DFT results

Q: What does MACE-MPA-0 (machine-learned potential) give for Ni3Pb4 [C2/m]?
A: The shear modulus (Hill average) is 25.17 GPa, the Young's modulus (Hill average) is 67.37 GPa, the Poisson's ratio (Hill average) is 0.339, the longitudinal speed of sound in a polycrystal is 2.997 km/s, the transverse speed of sound in a polycrystal is 1.481 km/s and the elastic Debye temperature is 180.0 K.

Task: estimate the MACE-MPA-0 (machine-learned potential) result for Sc2Ti2Ni7Pd5 [I-42m] (biaxially strained by -1.5% in the (001) plane).
Answer: volume 13.6 Å³/atom

Q: What does PBEsol0 give for Sc3Ga2Al3N8 [Cmm2]?
A: The theoretical smallest direct gap is 4.515 eV.

Task: estimate the HSE06 result for K2AgAuSe2 [P-6m2] (remark: without LO-TO splitting).
Answer: highest zone-center phonon frequency 159 cm-1